DFT results

HSE06 on r²SCAN geometries predicts that an In atom (with a share of the trapped electrons; neighbours O at 2.19, 2.25, 2.26 and 2.29 Å; nearest metal In at 2.95 Å; 4.56 Å from the defect) at an O vacancy holding one H (charge -1; as H on metal; the missing O was bonded to 3 In; nearest metals In at 1.8 Å, In at 2.1 Å, In at 2.4 Å, In at 3.4 Å and In at 3.6 Å) in indium zinc oxide (amorphous, 5 In per 1 Zn) (remark: such values missed their lab check, which had only other elements; a learned potential made the glass; it may ionize in a larger cell; metals trap two of the electrons, and in HSE06 such forms are almost never as stable as charge +1) has a quadrupole coupling C_Q of ¹¹⁵In of -237 MHz and a field-gradient asymmetry η of 0.20.
r²SCAN predicts that an In atom (bonded to 5 O; to 6 O without the defect; 2.17 Å from the defect) at an O vacancy (charge 0; the missing O was bonded to 4 In; nearest metals In at 1.8 Å, In at 2.1 Å, In at 2.2 Å, In at 2.8 Å and In at 3.5 Å) in amorphous mixed oxide of indium, gallium and zinc in the atomic proportions 4:1:1 (remark: such values missed their lab check, which had only other elements; a learned potential made the glass; includes a lasting rearrangement of the glass; the sign means little, as η is near 1) has a quadrupole coupling C_Q of ¹¹⁵In of -144 MHz and a field-gradient asymmetry η of 0.93.
LAK on r²SCAN geometries predicts that an In atom (bonded to 5 O and 1 H; to 5 O without the defect; 2.04 Å from the defect) at an O vacancy holding one H (charge -1; as H on metal; the missing O was bonded to 4 In; nearest metals In at 1.7 Å, In at 2.4 Å, In at 2.5 Å, In at 2.5 Å and Zn at 2.8 Å) in indium zinc oxide (amorphous, 2 In per 1 Zn) (remark: such values missed their lab check, which had only other elements; a learned potential made the glass; it may ionize in a larger cell; metals trap two of the electrons, and in HSE06 such forms are almost never as stable as charge +1; includes a lasting rearrangement of the glass) has a quadrupole coupling C_Q of ¹¹⁵In of 304 MHz.
HSE06 on r²SCAN geometries gives an In atom (with a share of the trapped electrons; neighbours O at 2.10, 2.16, 2.17, 2.23 and 2.36 Å; nearest metal In at 3.21 Å; 2.29 Å from the defect) at an O vacancy (charge 0; the missing O was bonded to 4 In; nearest metals In at 1.7 Å, In at 2.3 Å, In at 2.6 Å, In at 2.7 Å and Ga at 2.9 Å) in indium gallium oxide (amorphous, 3 In per 1 Ga) (remark: such values missed their lab check, which had only other elements; a learned potential made the glass; it may ionize in a larger cell) a quadrupole coupling C_Q of ¹¹⁵In of -237 MHz and a field-gradient asymmetry η of 0.72.
HSE06 on r²SCAN geometries predicts that an In atom (bonded to 6 O; 3.50 Å from the defect) at interstitial H (charge +1; as a hydroxyl; nearest metals In at 2.6 Å, In at 2.6 Å, In at 2.8 Å, Ga at 2.8 Å and Ga at 3.0 Å) in indium gallium oxide (amorphous, 2 In per 1 Ga) (remark: such values missed their lab check, which had only other elements; a learned potential made the glass; the sign means little, as η is near 1) has a quadrupole coupling C_Q of ¹¹⁵In of 220 MHz.
r²SCAN predicts that an In atom (with a share of the trapped electrons; neighbours O at 2.14, 2.16, 2.17 and 2.28 Å; nearest metal In at 2.95 Å; 1.53 Å from the defect) at an O vacancy with one H 3.4 Å away (charge -1; as H on metal; the missing O was bonded to 2 In, 1 Ga and 1 Zn; the metals nearest to the vacant site are In at 1.5 Å, In at 1.8 Å, In at 2.6 Å, In at 2.8 Å and Ga at 3.4 Å) in amorphous In-Ga-Zn oxide (In:Ga:Zn = 2:3:1) (remark: such values missed their lab check, which had only other elements; a learned potential made the glass; metals trap two of the electrons, and in HSE06 such forms are almost never as stable as charge +1) has a quadrupole coupling C_Q of ¹¹⁵In of -95 MHz and a field-gradient asymmetry η of 0.78.
r²SCAN predicts that an In atom (bonded to 5 O; to 6 O without the defect; 2.48 Å from the defect) at an O vacancy (charge 0; the missing O was bonded to 4 In; nearest metals In at 1.7 Å, In at 2.0 Å, In at 2.5 Å, In at 2.9 Å and Zn at 3.7 Å) in amorphous In-Ga-Zn oxide (In:Ga:Zn = 10:1:1) (remark: such values missed their lab check, which had only other elements; a learned potential made the glass) has a quadrupole coupling C_Q of ¹¹⁵In of 315 MHz and a field-gradient asymmetry η of 0.50.
r²SCAN predicts that an In atom (bonded to 6 O; 3.33 Å from the defect) at an O vacancy with one H 4.6 Å away (charge +1; as H on metal; the missing O was bonded to 1 In and 3 Zn; the metals nearest to the vacant site are Zn at 1.9 Å, Zn at 2.3 Å, In at 2.6 Å, Zn at 2.9 Å and Ga at 3.2 Å) in InGaZnO₄ (amorphous, quench rate = 270 K/ps) (remark: such values missed their lab check, which had only other elements; a learned potential made the glass; includes a lasting rearrangement of the glass) has a quadrupole coupling C_Q of ¹¹⁵In of 277 MHz and a field-gradient asymmetry η of 0.33.
r²SCAN gives an In atom (bonded to 6 O; to 5 O without the defect; 2.66 Å from the defect) at interstitial H (charge +1; as a hydroxyl; nearest metals In at 2.5 Å, In at 2.5 Å, In at 2.7 Å, Ga at 2.7 Å and Ga at 2.7 Å) in indium gallium oxide (amorphous, 1 In per 2 Ga) (remark: such values missed their lab check, which had only other elements; a learned potential made the glass) a quadrupole coupling C_Q of ¹¹⁵In of 302 MHz and a field-gradient asymmetry η of 0.56.
LAK on r²SCAN geometries predicts that an In atom (bonded to 6 O at 2.10 to 2.28 Å) in amorphous mixed oxide of indium, gallium and zinc in the atomic proportions 3:1:1 (undefected host, quenched structure no. 5) (remark: such values missed their lab check, which had only other elements; a learned potential made the glass) has a quadrupole coupling C_Q of ¹¹⁵In of 156 MHz.
LAK on r²SCAN geometries predicts that an In atom (bonded to 6 O at 2.10 to 2.22 Å) in amorphous In-Zn oxide (In:Zn = 1:1) (defect-free, quenched sample 7) (remark: such values missed their lab check, which had only other elements; a learned potential made the glass) has a quadrupole coupling C_Q of ¹¹⁵In of 103 MHz.